- CdZnGe2O6 (R3): PBE calculated energy band gap 1.8 eV
- Ta2NbIr (Fm-3m), titanium incorporated on the niobium sublattice (Ti_Nb), site fraction 1/8: r2SCAN lattice constant a 6.432 angstrom, doped-site bond distance d_avg, averaged over the 8 nearest neighbours 2.785 angstrom, per-atom volume change ΔV/V_0 -0.341 %
- Ga3As2Sb (Cm), neutral missing gallium atom (v_Ga) (site 1 of 6), cell size N_atoms = 36: r2SCAN mean radial shift ⟨Δr⟩ of the defect's first neighbours (negative if inward) -0.153 angstrom, maximum change in position of a host atom 0.202 angstrom
- TiSi2TaC4 (P3m1), vanadium incorporated on the titanium sublattice, site fraction 1/4: PBE lattice constant a 3.216 angstrom, unit-cell parameter c 10.78 angstrom, doped-site bond distance d_avg, averaged over the 4 nearest neighbours 1.949 angstrom, per-atom volume change ΔV/V_0 -0.953 %